DFT results

When a Ga atom (bonded to 4 O at 1.82 to 1.87 Å) (the 3rd highest in coupling of 3 such) in low-density non-crystalline InGaZnO4 (mass density 5.53 g/cm³) (sample 1, generated by quenching, no defect introduced) is calculated with LAK on r2SCAN geometries (remark: such values missed their lab check; a learned potential made the glass), the gallium-71 quadrupolar coupling C_Q is 12.7 MHz.